Compound & Space group & System & Functional & Remark & Result \\
\hline
aqueous complexation reaction [In(H2O)6]³⁺ + C2H2N3⁻ = [In(C2H3N3)(OH)(H2O)4]²⁺ + H2O & - & ligand, in any protonation state: 1,2,4-triazole & DLPNO-CCSD(T)/CBS//B3LYP-D4 plus ωB97M-V/SMD solvation with no outer waters & the same calculation in ωB97M-V/SMD missed its lab check; the method's mean absolute error on like measurements is 9.5 log units & decadic logarithm of the complexation constant at 25 °C 16.7 \\
a-Al2O3/a-In3GaZn2O8 stack & - & O atom (bonded to 1 Sn at 2.11 Å and 2 In at 2.15 to 2.22 Å; bonded to the added Sn; 6.7 Å into the amorphous In3GaZn2O8 from the interface) at Sn on In's site with added H (charge +2; 7.1 Å into the amorphous In3GaZn2O8 from the interface) in a stack & HSE06 ΔSCF & atoms' shifts narrowly missed their lab check; one small model of the interface & O 1s chemical shift from the average binding energy in the bulk-like region of the amorphous In3GaZn2O8 in the absence of the defect 0.79 eV \\
NH* + * → H* + N* on Co/Si-terminated CoSi2(110), with * a surface site & - & - & rev-vdW-DF2 & not checked against measurements & reaction energy with each species adsorbed separately 0.90 eV \\
alpha-Si3N4 & P31c, trigonal & Si-site vanadium, Wyckoff position 6c, coordinated by 4 N at an average distance of 1.74 Å & r²SCAN & - & local magnetic moment on the V atom in charge state -2, within its PAW sphere 2.41 μB \\
(100) silicon with a 2×1 dimer reconstruction and every dimer atom singly Cl-terminated & - & etch step (*O)(*Si)(*SiCl)SiCl + HCl(g) → (*O)(*SiCl)SiCl2 + *SiH (HCl breaking the Si-Si back bond; O inserted in one of its back bonds), supercell cross-section 1.18 nm² & transition-state theory on HSE06-D3(BJ)//r²SCAN+rVV10 with a ωB97M-V cluster correction & r2SCAN+rVV10 missed its lab check on barriers; a lower path may exist & decadic logarithm of the barrier-crossing frequency per vacant site in s⁻¹ from the gas at 1 Torr and 25 °C -30.8; decadic logarithm of the barrier-crossing frequency per vacant site in s⁻¹ from the gas at 1 Torr and 250 °C -16.2; decadic logarithm of the barrier-crossing frequency per vacant site in s⁻¹ from the gas at 1 Torr and 600 °C -8.3; log10 of the elementary-step rate constant in s⁻¹ from the adsorbed state at T = 25 °C -24.6 \\
gaseous Ir(hfac)(CO)2⁺ & - & doublet, cation of: dicarbonyl(hexafluoroacetylacetonato)iridium & ωB97X-D3(BJ) & - & net Hirshfeld charge on the Ir atom 0.49 e; Hirshfeld charge on the hexafluoroacetylacetonato ligand 0.04 e; Hirshfeld charge on each CO ligand 0.23 e; Hirshfeld spin population on the Ir atom 0.98; Hirshfeld spin population on the hexafluoroacetylacetonato ligand 0.02; Hirshfeld spin population on each CO ligand 0.00 \\
zinc-blende GaAs & F-43m, cubic & Ru(Ga), M_tot = 0 μ_B at q = +1, M_tot = 1 μ_B at q = 0 & DD-r²SCAN & such barriers missed their lab check, and real ones can be far lower & Marcus barrier for electron capture in charge state +1 0.50 eV; classical hole capture barrier at charge 0 from the configuration coordinate diagram 0.48 eV; Marcus barrier for hole capture in charge state 0 0.36 eV \\
GaN(10-10)-supported W_6 cluster (bare support) & - & lowest-energy geometry found, no chemical reaction with the support & HSE06+D3(BJ)//r²SCAN+rVV10 & the same calculation in r2SCAN+rVV10 missed its lab check; a larger cell may hold a lower, longer shape; the flat form isn't level & E_b = [n E_adatom/slab − E_cluster/slab − (n − 1) E_slab]/n 1.70 eV; binding energy per atom relative to free atoms (positive = bound) 5.78 eV \\